- rhombohedral LiFeHf₂O₆ [No. 146]: DFT (r2SCAN) (remark: without LO-TO splitting) top zone-centre optical mode 712 1/cm
- orthorhombic La₄Cu₃Ge [No. 25], (001) plane strained biaxially by +2.4%: PET-MAD-S 1.6 (machine-learned potential) (remark: without LO-TO splitting) top zone-centre optical mode 166 1/cm
- tetragonal ZrTa₂Ru [No. 99]: DFT-PBEsol cell volume per atom 17.3 A^3/atom
- cubic HfSi₇ [No. 225]: PET-OMat-S (machine-learned potential) bulk modulus 97 GPa
- trigonal SrAg₂Se₂ [No. 164]: DFT (r2SCAN) cell volume per atom 24.8 A^3/atom
- Ti2NbB2 [P4/mbm]: DFT-PBEsol ΔE_f -0.61 eV/atom
- KIrTe2 [P-3m1]: DFT-PBEsol (remark: doubtful) ⟨ε_∞⟩ 12.75, Tr(κ_L)/3 at 300 K 6.228 W/m·K, lattice contribution to the thermal conductivity normal to the c axis at 300 K 8.571 W/m·K, phonon thermal conductivity along the c-axis at 300 K 1.543 W/m·K, isotropic average of the lattice thermal conductivity tensor at 300 K in the absence of isotopic disorder 6.355 W/m·K, directionally averaged long-wavelength refractive index 3.570
- BaMgPO4F [C2/c]: DFT (r2SCAN) average nearest-neighbor distance at the 7-coordinate Ba site 2.703 Å
- trigonal Cd₂Al₂Se₅ [No. 164]: DFT (r2SCAN) direction-averaged hole mass m_h (harmonic mean) 0.727 m0
- monoclinic NaY₂AgSe₄ [No. 10], uniaxially strained by -3% along [010]: hybrid DFT (HSE06) frequency of the lowest Γ-point optical mode (negative values denote imaginary frequencies) 10.39 1/cm
- tetragonal FeGa₂Te₄ [No. 111], uniaxially strained by -1.2% along [001]: PET-OMat-S (machine-learned potential) (remark: not the ground state; without LO-TO splitting) top zone-centre optical mode 210 1/cm
- trigonal Mg₂CdZn₃Te₆ [No. 156]: hybrid DFT (HSE06) theoretical band gap 0.00 eV
- trigonal TiAs₂O₆Br₂ [No. 147]: r2SCAN+D3(BJ) (remark: doubtful) m_e* 1.22 m0
- tetragonal BaNiGe [No. 129], using the CaNiGe cell parameters: DFT-PBEsol theoretical band gap 0.00 eV
- cubic WCu₃ [No. 221]: HSE03 (remark: doubtful) cell volume per atom 13.3 A^3/atom
- orthorhombic Nb₄AsP₃ [No. 25], (001) plane strained biaxially by -4.5%: PET-MAD-S 1.6 (machine-learned potential) cell volume per atom 15.6 A^3/atom